Computed values

[LAK on r²SCAN geometries] InGaZnO₄ in a low-density amorphous state at 5.24 g/cm³, Zn atom (neighbours O at 1.93, 1.98 and 2.08 Å; H at 1.60 Å; nearest metal Ga at 2.94 Å; 1.6 Å from the defect) at interstitial H (charge -1; as H on metal; nearest metals Zn at 1.6 Å, Zn at 1.7 Å, Ga at 2.7 Å, Zn at 3.1 Å and In at 3.1 Å) (remark: such values missed their lab check; a learned potential made the glass; usually not the lowest form at this charge): quadrupole coupling C_Q of ⁶⁷Zn = 24.0 MHz, field-gradient asymmetry η = 0.57